Calculations on Ag2CdSiSeS3 in Cm with DFT-r2SCAN yield an rms displacement u_rms of Si along [100] at T = 298 K of 0.102 Å, a √⟨u_b²⟩ of Si at 298 K of 0.100 Å, a root-mean-square displacement of silicon along the c axis at 298 K of 0.106 Å, an rms displacement u_rms of Se along [100] at T = 298 K of 0.113 Å, a √⟨u_b²⟩ of Se at 298 K of 0.168 Å and a root-mean-square displacement of selenium along the c axis at 298 K of 0.133 Å.
Calculations on Bi2Se4Sn in #166 with GW (G₀W₀@r2SCAN) yield a calculated Eg^SOC of 0.26 eV and a calculated direct gap Eg,dir with spin-orbit coupling included of 0.26 eV.